When Ga<sub>3</sub>Se<sub>2</sub>S (P3m1) (biaxially strained by +1.5% in the (0001) plane, cell otherwise fixed) is calculated with r²SCAN+D3(BJ), the m<sub>e</sub>* is 0.20 mₑ.
When NiAgCu6 (Pmm2) is calculated with PET-OMat-S (machine-learned potential), the average volume per atom is 12.5 Å³ per atom.
When ErPtO<sub>2</sub> (R-3m) is calculated with TM (remark: doubtful: it includes the strain energy of another functional's geometry), the E<sub>form</sub> is -2.00 eV per atom.
We ran HSE06 on Rb<sub>2</sub>TaNbO<sub>6</sub> (Imm2) (under +2.25% shear between [010] and [100]) and found that its m<sub>e</sub>* is 0.56 mₑ.
When C<sub>28</sub>H<sub>30</sub>O<sub>2</sub>S<sub>2</sub> (P-1) (under an applied pressure of 1.5 GPa) is calculated with r²SCAN+D3(BJ) (remark: without LO-TO splitting), the highest phonon wavenumber at q = 0 (without LO–TO splitting) is 3213 cm-1.
We ran GAM on Mg<sub>2</sub>V<sub>3</sub>O<sub>8</sub> (C2/m) ((001) in-plane biaxial strain of +3%) and found that its largest atomic spin magnetic moment is 1.035 Bohr magnetons.
When In4Al3N2As5 (R3m) is calculated with PBEsol, the E<sub>form</sub> is -0.13 eV per atom.
When cubic perovskite SrTiO<sub>3</sub> is calculated with rigid-ion Morse (force field), the E − E(P4mm) is 0.000 meV/atom.
When C<sub>46</sub>H<sub>26</sub>Br<sub>6</sub>N<sub>8</sub>O<sub>12</sub> (P-1) (under an applied pressure of 1.5 GPa) is calculated with rVV10, the frequency of the lowest Γ-point optical mode (negative values denote imaginary frequencies) is 10.82 cm-1.
When Nb<sub>4</sub>Ru<sub>5</sub>Cu (C2/m) is calculated with r2SCAN, the E<sub>form</sub> is -0.22 eV per atom.
We ran PBEsol on SrLa<sub>3</sub>Mg<sub>4</sub> (P4/mmm) and found that its average volume per atom is 31.0 Å³ per atom.
We ran LAK on SrAl<sub>2</sub>ZrO<sub>6</sub> (R32) and found that its m<sub>e</sub>* is 1.47 mₑ.